W2In3Se7 (P-6, No. 174)
functional: the study of doping limits (r2SCAN+rVV10, against HSE06's band edges)
p-type Fermi-level pinning energy above the valence-band maximum: -0.57 eV

Cu3O4 (P-1, No. 2)
functional: r2SCAN+U+rVV10
G: 49 GPa
Young's modulus: 133 GPa

Ga3PtNi2 (Cmmm, No. 65)
functional: DFT-r2SCAN
magnetic moment: 0.0 Bohr magnetons per atom

Zr6In2P3S6 (R-3, No. 148)
functional: DFT-r2SCAN
D_calc: 4.69 g cm⁻³
E_compound − E_competing phases: 19 meV/atom
cohesive energy (E_coh): 5.41 eV atom⁻¹
DOS at the Fermi level: 0.30 per eV per atom

La7Ti8Sb8O45(TeO3) (P1)
functional: DFT-HSE06
computed VBM–CBM gap: 1.3 eV

Ba2O3 (C2/m, No. 12)
functional: r2SCAN+rVV10
computed VBM–CBM gap: 2.8 eV

LaMo6S8 (lanthanum molybdenum sulfide) (R-3, No. 148)
functional: DFT-r2SCAN
E_f: -1.1 eV atom⁻¹

NbNaSiO5 (P21/c, No. 14)
functional: DFT-r2SCAN
D_calc: 3.80 g cm⁻³
E_compound − E_competing phases: -13 meV/atom
cohesive energy (E_coh): 6.16 eV atom⁻¹

InTi36MgSi16N18 (P-6m2, No. 187)
functional: DFT-r2SCAN
D_calc: 4.76 g cm⁻³
E_compound − E_competing phases: 78 meV/atom
cohesive energy (E_coh): 5.92 eV atom⁻¹
DOS at the Fermi level: 0.36 per eV per atom

Al4Li20H7F25 (Cm, No. 8)
functional: a search for hops corrected in HSE06 (with a learned potential, which alone relaxed some or all structures)
V_Li diffusion barrier E_mig for transport in all three directions at the HSE06 level: 1.03 eV

PbLiB5O10(1 0 -1) slab (P21/c, No. 14)
functional: DFT-r2SCAN
surface energy γ: 0.9 J/m²

Ta5B2C4 (P-6m2)
functional: DFT-r2SCAN
volume: 11 Å³ per atom